PBEsol gives CaZrP2O8 (space group P-3m1) an elastic stiffness coefficient c33 of 114.0 GPa, an elastic stiffness coefficient c44 of 51.60 GPa, a Poisson's ratio (Hill) of 0.275, a polycrystalline longitudinal elastic wave velocity vl of 6.574 km s⁻¹, a vt (polycrystal) of 3.663 km s⁻¹ and a Debye characteristic temperature from elastic data of 514.7 K.
PET-MAD-S 1.6 (machine-learned potential) predicts that wurtzite InP (space group P63mc) (+1.5% uniaxial strain along [1-100], other dimensions held) has a lowest optical phonon frequency at Γ (imaginary shown as negative) of 54.84 1/cm.
r2SCAN gives Al2PSb (space group R3m, #160) (remark: without LO-TO splitting) a top zone-centre optical mode of 419 1/cm.
r2SCAN gives BaGeO3 (barium germanate) (space group R-3, #148) a total (electronic + ionic) dielectric constant of 14.4.
PET-MAD-S 1.6 (machine-learned potential) predicts that BaCaCu2Zn2 (space group P-3m1, #164) has a K0 of 45 GPa.
PBEsol gives Co7Cu (space group Fm-3m, #225) (remark: without LO-TO splitting) a top zone-centre optical mode of 297 1/cm.
PBEsol predicts that HgMg3Se3Te (space group P3m1, #156) (-1.2% equibiaxial strain in (11-20)) has a lowest optical phonon frequency at Γ (imaginary shown as negative) of 21.29 1/cm.
r2SCAN+D4 gives Zn2GaAl3O8 (space group R-3m, #166) (-1.2% equibiaxial strain in (0001)) an E(ε) − E(0) of 3.839 meV per atom and a ⟨σ∥⟩ (tension positive) of -5.442 GPa.
SG4 predicts that Ni3In2Sn (space group P6/mmm, #191) has a V/N of 16.7 Å³/atom.
PET-MAD-S 1.6+D3(BJ) (machine-learned potential) gives CsSrH2F (space group P4/mmm, #123) a K0 of 27 GPa.
HSE06 predicts that SrCaTe2 (space group R3m, #160) has a computed direct band gap of 3.153 eV.
SevenNet-0 (machine-learned potential) predicts that Mg2HfTiO6 (space group R3, #146) (ε_[0001] = -1.5%, uniaxial) has an E(ε) − E(0) of 1.559 meV per atom and an axial stress under uniaxial loading (tensile positive) of -2.991 GPa.
PET-MAD-S 1.6 (machine-learned potential) predicts that LaRu2SiAs (space group I4mm, #107) (-0.5% equibiaxial strain in (001)) has a V/N of 18.1 Å³/atom.
PET-MAD-S 1.6 (machine-learned potential) predicts that Mg2Zn4TeSSe4 (space group C2/m) has a K0 of 69 GPa.
PBEsol predicts that CsLaSe2 (space group P-3m1, #164) has a computed energy band gap of 2.17 eV.
PBEsol gives CaGa2SiN4 (space group I-42m, #121) an E_form of -0.87 eV per atom.
rev-vdW-DF2 gives In2Ga2AsSb3 (space group P-4m2, #115) (remark: doubtful: the cell isn't fully relaxed; without LO-TO splitting) a top zone-centre optical mode of 214 1/cm.
HSE06 gives Nb2Pb (space group I4/mmm) an elastic stiffness coefficient c13 of 106.7 GPa, an elastic stiffness coefficient c33 of 252.9 GPa, an elastic stiffness coefficient c44 of 89.14 GPa, a Poisson's ratio (Hill) of 0.277, a polycrystalline longitudinal elastic wave velocity vl of 4.906 km s⁻¹ and a vt (polycrystal) of 2.725 km s⁻¹.
HSE06 predicts that BaAu2Sn2 (space group I4/mmm, #139) has a lowest optical phonon frequency at Γ (imaginary shown as negative) of 46.17 1/cm.
r2SCAN+D3(BJ) predicts that TiO3 (space group Cmcm, #63) has a V/N of 10.2 Å³/atom.
r2SCAN gives Cs5AgCl4 (space group I4/mmm, #139) (ε_[001] = +1.6%, uniaxial) a lowest optical phonon frequency at Γ (imaginary shown as negative) of 15.71 1/cm.
TPSS predicts that Cr2PdNi3P3 (space group Amm2, #38) has an electronic density of states near the Fermi level (within about 0.4 eV) of 0.629 states/eV per atom, an electron spin polarization in an energy window around EF of 4.36 % and a largest atomic spin magnetic moment of 2.429 Bohr magnetons.
PET-OMAD-S (machine-learned potential) gives Al2BP3 (space group I-4m2) an E_form of -0.32 eV per atom.
r2SCAN+D3(BJ) gives K2Ag2SeTe (space group P-6m2, #187) a computed direct band gap of 0.257 eV.